Simulation summary

According to SevenNet-l3i5+D3(BJ) (machine-learned potential), Sn3S5Se [P31m] has a polycrystalline shear modulus in the Voigt-Reuss-Hill approximation of 18.36 GPa, an E_Hill of 46.54 GPa, a second-order elastic constant C11 of 109.1 GPa, a second-order elastic constant C12 of 40.08 GPa, a second-order elastic constant C13 of 13.49 GPa and a second-order elastic constant C33 of 26.95 GPa. At the PBEsol level, LaCuO₃ [Ama2] shows a polycrystalline shear modulus in the Voigt-Reuss-Hill approximation of 54.23 GPa, an E_Hill of 142.2 GPa, a Poisson's ratio (Hill) of 0.311, a polycrystalline longitudinal sound velocity of 5.690 km/s and a S-wave velocity of the polycrystalline material of 2.981 km/s. According to PBEsol, antifluorite potassium hexabromorhenate(IV) [Fm3̄m] (remark: not the ground state) has a polycrystalline shear modulus in the Voigt-Reuss-Hill approximation of 7.01 GPa, an E_Hill of 18.12 GPa, a second-order elastic constant C11 of 21.20 GPa, a second-order elastic constant C12 of 11.16 GPa, a second-order elastic constant C44 of 8.77 GPa and a highest spin moment of any atom of 2.297 μ_B. According to EAM (force field), Zr₂NiAu₃Al₂ [P3m1] has a polycrystalline shear modulus in the Voigt-Reuss-Hill approximation of 8.81 GPa, an E_Hill of 25.70 GPa, a second-order elastic constant C11 of 103.8 GPa, a second-order elastic constant C12 of 102.0 GPa, a second-order elastic constant C13 of 83.65 GPa and a second-order elastic constant C33 of 176.9 GPa. According to rev-vdW-DF2, ZrHf₂Se₆ [P3̄1m] has a polycrystalline shear modulus in the Voigt-Reuss-Hill approximation of 24.77 GPa, an E_Hill of 59.96 GPa, a second-order elastic constant C11 of 115.2 GPa, a second-order elastic constant C12 of 23.36 GPa, a second-order elastic constant C13 of 8.85 GPa and a second-order elastic constant C33 of 40.65 GPa. At the MACE-MPA-0 (machine-learned potential) level, Ru₄CoAu₄ [I4/mmm] shows a polycrystalline shear modulus in the Voigt-Reuss-Hill approximation of 65.38 GPa, an E_Hill of 174.7 GPa, a second-order elastic constant C11 of 239.6 GPa, a second-order elastic constant C12 of 130.6 GPa, a second-order elastic constant C13 of 153.8 GPa and a second-order elastic constant C33 of 242.1 GPa. At the PET-MAD-S 1.6 (machine-learned potential) level, Nb3VMo2Si4 [Amm2] shows a polycrystalline shear modulus in the Voigt-Reuss-Hill approximation of 99.69 GPa, an E_Hill of 252.2 GPa, a max. Γ phonon freq. (computed cell) of 444.6 cm⁻¹, a Nb₂MoSi₂–V₂MoSi₂ mixing energy (P4/mbm endmembers as reference) of 9.251 meV per atom, a Poisson's ratio (Hill) of 0.265 and a polycrystalline longitudinal sound velocity of 6.646 km/s. According to MACE-MPA-0 (machine-learned potential), Sc₃Co₂Zn [P4/mmm] has a polycrystalline shear modulus in the Voigt-Reuss-Hill approximation of 47.00 GPa, an E_Hill of 120.4 GPa, a second-order elastic constant C11 of 171.7 GPa, a second-order elastic constant C12 of 50.61 GPa, a second-order elastic constant C13 of 63.75 GPa and a second-order elastic constant C33 of 128.9 GPa. At the MACE-MPA-0 (machine-learned potential) level, Pd₈CdAu₇Bi₂ [Cm] shows a polycrystalline shear modulus in the Voigt-Reuss-Hill approximation of 24.15 GPa, an E_Hill of 67.92 GPa, a max. Γ phonon freq. (computed cell) of 148.1 cm⁻¹, a Pd₄Au₄Bi–Pd₄Cd₄Bi mixing energy (I4/mmm endmembers as reference) of -14.61 meV per atom, a Poisson's ratio (Hill) of 0.406 and a polycrystalline longitudinal sound velocity of 3.281 km/s. At the PET-MAD-S 1.6 (machine-learned potential) level, B₅P₂AsSb₂ [P1] shows a polycrystalline shear modulus in the Voigt-Reuss-Hill approximation of 116.5 GPa, an E_Hill of 271.9 GPa, a Poisson's ratio (Hill) of 0.167, a Vickers hardness (empirical model) of 17.59 GPa, a polycrystalline longitudinal sound velocity of 7.608 km/s and a S-wave velocity of the polycrystalline material of 4.811 km/s. At the PET-OMat-S (machine-learned potential) level, Zr₅Ru [C2/m] shows a polycrystalline shear modulus in the Voigt-Reuss-Hill approximation of 39.90 GPa, an E_Hill of 105.6 GPa, a Poisson's ratio (Hill) of 0.323, a polycrystalline longitudinal sound velocity of 4.590 km/s, a S-wave velocity of the polycrystalline material of 2.345 km/s and a Debye temperature derived from elastic moduli of 282.4 K. At the PET-OMat-S (machine-learned potential) level, CaLaCo4Ge4 [P4/mmm] shows a polycrystalline shear modulus in the Voigt-Reuss-Hill approximation of 55.91 GPa, an E_Hill of 141.0 GPa, a second-order elastic constant C11 of 176.4 GPa, a second-order elastic constant C12 of 56.55 GPa, a second-order elastic constant C13 of 73.55 GPa and a second-order elastic constant C33 of 129.3 GPa.